With r2SCAN, we obtain for a Zn atom (bonded to 5 O; 3.71 Å from the defect) at an O vacancy holding one H (charge -1; as H on metal; the missing O was bonded to 2 Ga and 1 Zn; nearest metals Ga at 1.8 Å, Zn at 1.9 Å, Ga at 2.7 Å, Ga at 3.1 Å and Ga at 3.4 Å) in a-In–Ga–Zn–O with cation ratio In:Ga:Zn = 1:1:4 (remark: such values missed their lab check; a learned potential made the glass; it may ionize in a larger cell; metals trap two of the electrons, and in HSE06 such forms are almost never as stable as charge +1; the sign means little, as η is near 1) a quadrupole coupling C_Q of ⁶⁷Zn of -28.3 MHz and a field-gradient asymmetry η of 0.90.
With PBEsol, we obtain for interfacial S in the Ru(0001)/Ti-TiN(111) coincidence interface (Ti-terminated TiN) (area per solute 1.01 nm², supercell with 16:13 surface cells, rotation angle 13.9°, in-plane strains in TiN of 0.3% and 0.3%) (remark: the same calculation in r2SCAN missed its lab check; an idealized interface, with no sites tried inside the TiN; the conductor would break within itself first) a Rice-Wang change in the work of separation per solute atom (negative if embrittling) (solute on the TiN fracture surface) of -3.44 eV.